[PBE] C3 Ta2 Ti1(10-10) slab [P-3m1, no. 164], 8.2 Å thick layer: electron work function = 4.3 eV
[PBEsol] alpha-quartz SiO2 [P3121], Sb substituting for Si, 16.7% Sb: total spin magnetic moment of the cell = 1 μB, maximum spin magnetic moment on a single atom = 0.218 μB
[rigid-ion Morse (force field)] Ge1 O8 Si1 Ti2 [Immm, no. 71]: transverse elastic wave velocity in the polycrystal = 5.483 km s⁻¹, Debye temperature from elastic wave velocities = 853.2 K
[PBEsol] Ru1 Sc1, slab model of the (110) surface, ~9 Å thick, outermost Sc replaced by Al: electron work function = 4.7 eV